{"formula": "CdAlPSe", "sg": "R3m", "case": "on the lattice of ZnAlPSe", "xc": "r2SCAN", "average distance from each atom to its closest neighbor [Å]": 2.351, "⟨d⟩ from the Cd site to its 4 NNs [Å]": 2.507}